Calculated properties

When rhombohedral BiO3Sc in R-3 is calculated with r2SCAN meta-GGA, the mean Bader basin volume V_Bader of Bi is 18.1 Å3, the mean Bader basin volume V_Bader of Sc is 8.8 Å3 and the mean Bader basin volume V_Bader of O is 14.0 Å3.
When monoclinic SbSe4Zr in C2/m is calculated with r²SCAN+rVV10, the mean Bader basin volume V_Bader of Zr is 13.5 Å3, the mean Bader basin volume V_Bader of Sb is 19.3 Å3 and the mean Bader basin volume V_Bader of Se is 32.0 Å3.
When NaCoVSe3 in P21/m is calculated with r2SCAN meta-GGA, the mean Bader basin volume V_Bader of Na is 9.9 Å3, the mean Bader basin volume V_Bader of Co is 12.3 Å3, the mean Bader basin volume V_Bader of V is 10.3 Å3 and the mean Bader basin volume V_Bader of Se is 30.0 Å3.
When tetragonal AlBaIrMg2 in P4/mmm is calculated with r2SCAN meta-GGA, the mean Bader basin volume V_Bader of Ba is 30.8 Å3, the mean Bader basin volume V_Bader of Mg is 9.8 Å3, the mean Bader basin volume V_Bader of Ir is 60.3 Å3 and the mean Bader basin volume V_Bader of Al is 15.6 Å3.
When orthorhombic Ir2ScTi2 in Cmcm is calculated with r2SCAN meta-GGA, the mean Bader basin volume V_Bader of Sc is 9.9 Å3, the mean Bader basin volume V_Bader of Ti is 11.7 Å3 and the mean Bader basin volume V_Bader of Ir is 23.4 Å3.
We ran r2SCAN meta-GGA on Ni4InSi in Pmc21 and found that its mean Bader basin volume V_Bader of Ni is 11.9 Å3, its mean Bader basin volume V_Bader of In is 14.7 Å3 and its mean Bader basin volume V_Bader of Si is 11.0 Å3.
When hexagonal Rh2Sr in P6_3/mmc is calculated with r2SCAN meta-GGA, the mean Bader basin volume V_Bader of Sr is 16.5 Å3 and the mean Bader basin volume V_Bader of Rh is 20.1 Å3.
When CaSc3Se4 in Cmmm is calculated with r2SCAN meta-GGA, the mean Bader basin volume V_Bader of Ca is 12.8 Å3, the mean Bader basin volume V_Bader of Sc is 11.9 Å3 and the mean Bader basin volume V_Bader of Se is 30.9 Å3.
When orthorhombic Dy2O4SeSi in Pbcm is calculated with r2SCAN meta-GGA, the mean Bader basin volume V_Bader of Dy is 13.8 Å3, the mean Bader basin volume V_Bader of Si is 2.7 Å3, the mean Bader basin volume V_Bader of O is 12.9 Å3 and the mean Bader basin volume V_Bader of Se is 29.7 Å3.
We ran r²SCAN+rVV10 on triclinic C18H36F6N4NiO6S4 in P-1 and found that its mean Bader basin volume V_Bader of N is 8.8 Å3, its mean Bader basin volume V_Bader of H is 5.8 Å3, its mean Bader basin volume V_Bader of Ni is 12.1 Å3, its mean Bader basin volume V_Bader of C is 7.6 Å3, its mean Bader basin volume V_Bader of O is 17.6 Å3 and its mean Bader basin volume V_Bader of S is 16.4 Å3.
We ran r2SCAN meta-GGA on orthorhombic FeSiTa in Pnma and found that its mean Bader basin volume V_Bader of Ta is 14.1 Å3, its mean Bader basin volume V_Bader of Fe is 11.9 Å3 and its mean Bader basin volume V_Bader of Si is 15.0 Å3.
When orthorhombic Al6NiRu5 in Immm is calculated with r2SCAN meta-GGA, the mean Bader basin volume V_Bader of Ni is 15.4 Å3, the mean Bader basin volume V_Bader of Ru is 22.1 Å3 and the mean Bader basin volume V_Bader of Al is 5.1 Å3.